Within r2SCAN, the (110) surface of ZrPtCuAl (F-43m) (6.7 Å film) is found to have a work function φ of 4.17 eV.
Within HSE06, a carbon atom occupying a nitrogen lattice site (site 5 of 6) in Zn₃Al₂Zr₃N₈ (Cm, No. 8) (1 out of 16) (remark: doubtful) is found to have a calculated largest energy gap near the Fermi level of 1.184 eV and a calculated occupied-unoccupied gap of 0.000 eV.